Formula & Symmetry & Case & Theory & Remark & Result \\
\hline
diamond cubic Si & Fd-3m & Pt on Si's site next to interstitial C, charge -1, spin 1/2, about Cs symmetry, nucleus: Si with 4 Si at 2.34 to 2.36 Å, 5.27 Å from the atom with the most spin, mean of 2 alike & DFT-HSE06 & - & spin-up minus spin-down electron count in the atom's Voronoi cell 0.013 electrons; s-orbital spin population in the atom's PAW sphere 0.002 electrons; p contribution to the site's PAW-sphere spin magnetisation 0.004 electrons \\
ferroelectric orthorhombic hafnium oxide & - & vacancy–N complex (V_O–N_O), charge 0, spin 1/2, on the O site with 3 Hf at a mean 2.10 Å and the O site with 4 Hf at a mean 2.18 Å, about C1 symmetry, nucleus: Hf with 5 O at 2.08 to 2.19 Å and 1 N at 2.12 Å, 3.92 Å from the atom with the most spin & r2SCAN on HSE06 geometries & the electron may be partly the host's own & spin-up minus spin-down electron count in the atom's Voronoi cell 0.160 electrons \\